Calculated properties

formula, space group, system, method, remark, workfunction [eV]
VWN2, Imm2, "(100) surface, 9.8 Å film", vdW-DF-C09, -, 4.32
CsCl-type LaHg, Pm-3m, "(110) surface, 16.6 Å film", LDA, -, 3.32
NbMn, R-3m, "(10-10) surface, 5.2 Å film", PBE, doubtful, 4.34
(11-20)-oriented COTl2 surface, P3m1, 7.7 Å film, LDA, doubtful, 5.34